{"formula": "GaIn₃P₂As₂", "sg": "C2", "xc": "PBEsol0", "remark": "doubtful: it includes the strain energy of another functional's geometry", "energy per atom referenced to the Amm2 atomic arrangement [meV atom⁻¹]": 1.484}